First-principles data

crystal  symmetry  system  method  remark  result
hexagonal La2O3  -  Au at the La position  r2SCAN with HSE06 band edges  -  ZPL energy for hole capture by the -1 charge state 2.73 eV; Franck–Condon shift for hole capture at charge -1 1.55 eV; mean phonon energy ħω for hole capture at q = -1 37 meV; lower bound on the HR factor for hole capture at charge -1 42.2; classical NMP hole-capture barrier (initial charge state -1) 0.22 eV; spectral width of the emission at T = 300 K (h⁺ capture, initial q = -1) 0.72 eV
a-InGaZnO (In:Ga:Zn = 1:1:4)  -  O atom (bonded to 2 Ga and 1 Zn; 1.82 Å from the defect) at interstitial H (charge -1; as a hydroxyl; nearest metals Ga at 2.4 Å, Ga at 2.6 Å, Ga at 2.6 Å, Zn at 2.7 Å and Zn at 2.8 Å)  r²SCAN  not checked against measurements; a learned potential made the glass; it may ionize in a larger cell; metals trap two of the electrons, and in HSE06 such forms are almost never as stable as charge +1; includes a lasting rearrangement of the glass; without the cell's charged background, about 0.2 eV higher per unit of positive charge; with the core hole its sign may differ  initial-state chemical shift of the O 1s binding energy from its mean in the defect-free film 0.74 eV; O 1s binding energy shift without final-state effects, relative to the same atom in the absence of the defect 0.33 eV
asymmetric-dimer Si0.5Ge0.5(100)-p(2×2) dosed from the pristine state to 8.2 adsorbed H per nm²  -  reaction 1/2 H2(g) → H(surface), cell area 1.23 nm²  rev-vdW-DF2//r2SCAN+rVV10  r2SCAN+rVV10 missed its lab check on metals; a rebuilt layer, which a real surface needn't reach; one random arrangement of the alloy  mean ΔE_rxn from zero up to this coverage -0.54 eV; mean energy of reaction for raising the coverage from 6.5 per nm² to this value -0.03 eV
a-GeSe2  -  one CO2 molecule, at the top of the barrier in one periodic cell's bottleneck, closest contact 2.83 Å between O of the gas and Se of the glass, opening centred 2.42 Å from the nearest atom of the undisturbed structure  r2SCAN+rVV10  a learned potential made the glass  net Bader charge on the molecule -0.11 e; r_max (longest bond in the molecule) 1.169 Å; maximum host-atom displacement 1.07 Å; distortion energy of the glass matrix 0.71 eV
amorphous Ga-Zn-O with Ga:Zn = 2:1  -  O atom (bonded to 1 Ga and 3 Zn; 3.51 Å from the defect) at interstitial H (charge +1; as a hydroxyl; nearest metals Ga at 2.4 Å, Zn at 2.5 Å, Ga at 2.6 Å, Ga at 3.0 Å and Ga at 3.1 Å)  LAK on r2SCAN geometries  such values missed their lab check; a learned potential made the glass; the sign means little, as η is near 1  C_Q(¹⁷O) 2.81 MHz
Sr-Hf co-doped h-BN-like AlN (12.5% Sr, 12.5% Hf of cation sites), constrained to be planar  -  unstressed, disorder represented by a single Al36Sr6Hf6N48 quasirandom cell  r2SCAN+rVV10  -  cell volume normalized per cation site 22.92 Å^3; lattice parameter ratio c/a 1.222
oxidative attack of H2O2 on the Ge–Si bond of the Ge(SiH3)(OH)2–SiH3 cluster model of SiGe in water  -  6 extra explicit H2O, [etchant] = 1 M, multistep oxidation pathway  r2SCAN-D4/SMD//B3LYP-D4  this method missed its lab check; the change with temperature is unreliable; ωB97M-V's barriers for Ge and SiGe are far above those from measured etch rates  decadic logarithm of the Eyring–Polanyi rate per bond in s⁻¹ at 80 °C with etchant at 1 mol dm⁻³ 1.5
rhombohedral ZnInGaO4  No. 160  Sb at the Zn position, ordered structure, charge state +2, 1 unpaired electron, free-carrier scattering neglected, defect concentration 1 × 10²⁰ cm⁻³, 300 K, RTA  r2SCAN + T-matrix and Boltzmann transport  this method missed its lab check on dopants that give free carriers; the defect's scattering is probably a little low; leaves out scattering by the defect's spin or reorientation; the real, disordered material conducts heat much less well  50% accumulation frequency of the lattice thermal conductivity 2.1 THz; phonon mean free path Λ corresponding to a normalized cumulative thermal conductivity of 50% 51 nm
a-HfO2 on a-InGaZnO4  -  Hf atom (bonded to 7 O at 1.93 to 2.40 Å; bonded to the added O; 3.9 Å into the amorphous HfO2 from the interface) at interstitial O (charge +1; spin moment 1 μB; 4.2 Å into the amorphous HfO2 from the interface) in a stack  HSE06 ΔSCF  atoms' shifts narrowly missed their lab check; one small model of the interface; the mean of any spin-split line; includes a wider rearrangement of the stack; atoms move off their sites; the frozen core made Hf's shifts 21% too large in test molecules  ΔEB(Hf 4f) referenced to the average line position inside the a-HfO2 layer without the defect 0.06 eV
single Zr adatom at a type-A step edge (square microfacet) of Os(0001)  -  -  PBEsol  the same calculation in r2SCAN+rVV10 missed its lab check on metal adatoms  ΔE_ads at the bottom of the step, from the free atom (negative for exothermic adsorption) -9.113 eV
amorphous SiO2 slab bearing 4.1 OH per square nanometer of surface  -  band of the Si-O stretch of OH bonded to Si (mixed with the motion of the slab's own bonds; the lower in wavenumber of 2 such; 4 modes per cell) at the reacting site before the step O-H* + SiMe3(NEt2) → O-SiMe2(NEt2)* + CH4, simulation cell of 1.5 nm²  r2SCAN+rVV10  one small patch, and a learned potential made the glass  average length of the stretching bonds 1.621 Å; Cartesian interatomic force constant along the bond 27.8 eV/Å²; proportion of the band due to the named motion 73 %
bond-breaking step CH3CH2I* → C2H5* + I* on fluorine-precovered rhodium (111), 9.9 F nm⁻²  -  A = 1.01 nm²  harmonic transition-state theory on RPBE//rev-vdW-DF2  -  log10(kf/s⁻¹) at 200 °C 6.3; log10(kf/s⁻¹) at 300 °C 7.5; log10(kf/s⁻¹) at 400 °C 8.3; log10(k_rev/s⁻¹) at 300 °C, per site at unit coverages 10.2